First-principles data

In the lab, Fe3Al (Fm-3m) shows a saturation moment per atom of 1.3 μB. At the r²SCAN level, L12 Fe3Al [Pm-3m] shows a net magnetic moment μ of 1.80 μB per atom.
According to r2SCANh, K2W2O7 [P21/c] has a net magnetic moment μ of 0.00 μB per atom.